{"compound": "CoUO4", "space_group": "Imma", "method": "DFT (r2SCAN)", "highest spin moment of any atom [Bohr magnetons]": 2.481}